Formula & Space group & System & Functional & Result \\
\hline
LuFCl2 & C2/c & at a pressure of 4 GPa & DFT (r2SCAN) & lowest ω_opt(Γ) (< 0 if imaginary) 88.85 cm⁻¹; direction-averaged optical dielectric constant 3.441; long-wavelength index of refraction (isotropic average) 1.855 \\
RbAgSe & P63/mmc & - & DFT-PBEsol & cell volume per atom 28.7 Å³ per atom \\
Zn2Ga & P-3m1 & - & DFT (r2SCAN) & e-ph resistivity at room temperature (I ∥ ab) 7.243 μΩ·cm; c-axis resistivity due to electron-phonon scattering at room temperature 11.79 μΩ·cm; total EPC strength λ 0.764; conduction-electron mean free path at room temperature 8.899 nm \\
Cs2GaF5 & P4/mmm & - & HISS & theoretical energy band gap 8.70 eV \\